Al4AsSb3 (Pc) | PBEsol | reciprocal of the direction-averaged inverse hole effective mass: 0.192 m₀ | ΔE relative to the I-42m configuration: 3.893 meV per atom
Cs2AgBiBr6 (Fm-3m), +2.4% biaxial strain in the (001) plane, other dimensions held | LDA | reciprocal of the direction-averaged inverse hole effective mass: 0.322 m₀ | energy relative to the unstrained structure: 9.152 meV per atom | ⟨σ∥⟩ (tension positive): 1.671 GPa
ZnTiO3 (I4/mcm) | TASK (remark: doubtful) | reciprocal of the direction-averaged inverse hole effective mass: 0.705 m₀
C3F5AuClN (P2_1/m) | r2SCAN+D3(BJ) (remark: doubtful) | reciprocal of the direction-averaged inverse hole effective mass: 2.054 m₀
Rb2SnBrI3 (I4mm) | PBEsol | reciprocal of the direction-averaged inverse hole effective mass: 0.114 m₀
PbH3BrClF (Pnma) | rVV10 | reciprocal of the direction-averaged inverse hole effective mass: 2.553 m₀
NaTaF6 (P4_2/mcm) | PBEsol | reciprocal of the direction-averaged inverse hole effective mass: 4.845 m₀ | C11: 45.99 GPa | C12: 17.03 GPa | C13: 14.79 GPa | C33: 38.15 GPa
Mg2SiO4 (P-3m1) | MS2 | reciprocal of the direction-averaged inverse hole effective mass: 3.305 m₀
MgY2SiO6 (R-3) | optB88-vdW (remark: doubtful) | reciprocal of the direction-averaged inverse hole effective mass: 2.041 m₀
In3Al2B3P8 (P222), under biaxial strain of +2% in the (010) plane | MS2 | reciprocal of the direction-averaged inverse hole effective mass: 0.295 m₀ | energy relative to the unstrained structure: 7.478 meV per atom | ⟨σ∥⟩ (tension positive): 3.188 GPa
HfTiSi2C4 (P3m1) | r2SCAN | reciprocal of the direction-averaged inverse hole effective mass: 1.363 m₀ | median optical excitation energy: 4.242 eV
K2SnBr6 (I4/m) | r2SCAN (remark: doubtful) | reciprocal of the direction-averaged inverse hole effective mass: 1.560 m₀
Y2H2BrI3 (P-3m1), P-3m1-type order, 20% pairs of dissimilar atoms | r2SCAN+D3(BJ) | reciprocal of the direction-averaged inverse hole effective mass: 1.592 m₀ | energy relative to the P3m1 ordering with 20% unlike pairs: 0.059 meV per atom
Ba3Nb2O8 (R-3m), lattice fixed to that of Sr3Nb2O8 | SG4 | reciprocal of the direction-averaged inverse hole effective mass: 1.269 m₀
MgSnN2 (R-3m) | LDA | reciprocal of the direction-averaged inverse hole effective mass: 0.982 m₀
Ca3SO6 (R-3), lattice fixed to that of Ca3SeO6 | LDA | reciprocal of the direction-averaged inverse hole effective mass: 2.304 m₀